Computed values

compound	space group	functional	result
Sr3As2O	Pbam	r2SCAN+rVV10	ΔE(VB1–VB2) 0.07 eV
AuPd5V2	Pbam	r2SCAN	minimum vanadium–palladium bond distance d_min 2.70 angstrom; minimum palladium–gold bond distance d_min 2.76 angstrom
ZrCl (zirconium monochloride)	P-3m1	r2SCAN+rVV10	spontaneous magnetization 0.038 T; Fermi-level spin polarization 39 %
K2OsO3	P63/m	r2SCAN shifted to the HSE06 gap	photon energy at which the direct absorption coefficient reaches 1 μm⁻¹ 3.24 eV; calculated absorption onset energy minus bandgap 0.02 eV; photon energy at which the direct absorption coefficient reaches 10 μm⁻¹ 5.91 eV; direct contribution to the absorption coefficient at 589 nm 0.00 per μm; maximum theoretical PV efficiency for a 0.5-micrometer-thick absorber (direct absorption only) 0.7 %